Computed values

Task: estimate the DFT-PBE result for CsNaH2O2 in Pm, No. 6.
Answer: highest Gamma-point phonon wavenumber of the calculated cell 3750 1/cm

Q: What does DFT-PBEsol give for Hf3TiO8 in C222, No. 21?
A: The highest Gamma-point phonon wavenumber of the calculated cell is 835.8 1/cm and the excess enthalpy over a mechanical mixture of I41/amd TiO2 and I41/amd HfO2 is 16.02 meV atom⁻¹.

Q: What does MACE-MPA-0 (machine-learned potential) give for Rb3Ge3Br2ClI6 in Cm, No. 8?
A: The highest Gamma-point phonon wavenumber of the calculated cell is 273.4 1/cm.

Task: estimate the DFT-PBE result for Zr2Co2BiSb in P-4m2, No. 115.
Answer: highest Gamma-point phonon wavenumber of the calculated cell 246.5 1/cm and excess enthalpy over a mechanical mixture of F-43m ZrCoBi and F-43m ZrCoSb 3.489 meV atom⁻¹

Q: What does MACE-MPA-0 (machine-learned potential) give for a sheet of B4PN3?
A: The highest Gamma-point phonon wavenumber of the calculated cell is 896.9 1/cm.

Task: estimate the DFT-PBEsol result for Tl4Se3S in Fmm2.
Answer: highest Gamma-point phonon wavenumber of the calculated cell 254.7 1/cm and excess enthalpy over a mechanical mixture of I4/mcm TlSe and I4/mcm TlS 2.865 meV atom⁻¹

Task: estimate the DFT-PBE result for CuAgAl2S2Se2 in P1, No. 1.
Answer: highest Gamma-point phonon wavenumber of the calculated cell 411.8 1/cm, excess enthalpy over a mechanical mixture of Cc CuAlSSe and Cc AgAlSSe 10.66 meV atom⁻¹ and directionally averaged hole effective mass (harmonic mean) 0.543 mₑ

Task: estimate the DFT-r2SCAN result for NaLi3H8O4Cl4 in C2/m, No. 12.
Answer: highest Gamma-point phonon wavenumber of the calculated cell 3535 1/cm and excess enthalpy over a mechanical mixture of Cmcm LiH2OCl and Cmcm NaH2OCl 2.242 meV atom⁻¹

Q: What does DFT-PBEsol give for K2PdCl4 in P4/mmm?
A: The highest Gamma-point phonon wavenumber of the calculated cell is 335.8 1/cm.

Task: estimate the DFT-r2SCAN result for SnSiO4 in Pmmm, No. 47.
Answer: highest Gamma-point phonon wavenumber of the calculated cell 936.1 1/cm

Q: What does MACE-MPA-0 (machine-learned potential) give for Hf3SiO8 in Immm?
A: The highest Gamma-point phonon wavenumber of the calculated cell is 808.5 1/cm and the excess enthalpy over a mechanical mixture of P42/mnm HfO2 and P42/mnm SiO2 is 108.3 meV atom⁻¹.

Q: What does DFT-PBEsol give for Rb3TaO8 in I-42m, No. 121?
A: The highest Gamma-point phonon wavenumber of the calculated cell is 903.3 1/cm.

Q: What does DFT-PBEsol give for MgTiO3 (magnesium metatitanate) in P4mm, No. 99?
A: The highest Gamma-point phonon wavenumber of the calculated cell is 862.2 1/cm.

Task: estimate the SevenNet-0 (machine-learned potential) result for Li4Fe4S4TeSe3 in P3m1, No. 156.
Answer: highest Gamma-point phonon wavenumber of the calculated cell 358.1 1/cm and excess enthalpy over a mechanical mixture of P3m1 LiFeSSe and P3m1 LiFeSTe 8.007 meV atom⁻¹

Task: estimate the DFT-PBE result for In4SbAs3 in P-43m, No. 215.
Answer: highest Gamma-point phonon wavenumber of the calculated cell 190.4 1/cm and excess enthalpy over a mechanical mixture of F-43m InSb and F-43m InAs 16.97 meV atom⁻¹

Task: estimate the DFT-PBE result for GaAlN2 in R-3m, No. 166.
Answer: highest Gamma-point phonon wavenumber of the calculated cell 666.9 1/cm